When the reaction O-[C3H9Si]* + Ta(NMe2)5 → O-Ta(NMe2)4* + [C3H9Si]NMe2 (Ta(NMe2)5 = pentakis(dimethylamido)tantalum) at a full inhibitor layer of (dimethylamino)trimethylsilane (bound by SiMe3(NMe2) + H* → SiC3H9* + C2H7N; 2.8 per nm²) on amorphous SiO2 surface bearing 4.1 OH groups per nm² (1.45 nm² supercell) is calculated with rev-vdW-DF2//r2SCAN+rVV10 (remark: not checked against measurements; from a constrained structure, not a true saddle; one patch of a glass that a learned potential made; the slab has a lower form), the transition-state level, with the zero of energy at the separated reactants is 3.07 eV and the reaction barrier from the adsorbed state is 3.66 eV. We ran rev-vdW-DF2//r2SCAN+rVV10 on the reaction MoCl5 → MoCl5* (in which the surface's Si-N bond parts) on non-crystalline Si3N4 with 4.3 surface NH2 and 4.3 surface NH per square nanometer (1.16 nm² supercell) (remark: r2SCAN+rVV10 missed its lab check on barriers; its edge-sharing tetrahedra may be unusually reactive; one patch of a glass that a learned potential made; the slab has a lower form) and found that its transition-state level, with the zero of energy at the separated reactants is -0.91 eV. When the reaction O-H* + Ru(tmm)(CO)3 → O-Ru(CO)3(tmm·H)* (Ru(tmm)(CO)3 = tricarbonyl(trimethylenemethane)ruthenium) at a full inhibitor layer of ethanol (bound by EtOH + OH* → C2H5O* + H2O; 5.4 per nm²) on amorphous Al2O3 surface bearing 7.2 OH groups per nm² (1.11 nm² supercell) is calculated with r2SCAN+rVV10 (remark: not checked against measurements; from a constrained structure, not a true saddle; one patch of a glass that a learned potential made; the slab has a lower form), the transition-state level, with the zero of energy at the separated reactants is 3.97 eV, the reaction barrier from the adsorbed state is 4.54 eV and the inhibitor-induced shift in transition-state energy (inhibited minus uninhibited surface, each at its best site) is 3.50 eV. When the reaction HfCp(NMe2)3 → Hf(C5H5)(NMe2)2* + NMe2* (HfCp(NMe2)3 = (cyclopentadienyl)tris(dimethylamido)hafnium) at a full inhibitor layer of 1-hexyne (bound by BuCCH → C6H9* + ½ H2; 5.4 per nm²) on W (110), bare (1.48 nm² supercell) is calculated with r2SCAN+rVV10 (remark: not checked against measurements; from a constrained structure, not a true saddle), the transition-state level, with the zero of energy at the separated reactants is 9.34 eV, the reaction barrier from the adsorbed state is 9.98 eV and the inhibitor-induced shift in transition-state energy (inhibited minus uninhibited surface, each at its best site) is 12.30 eV.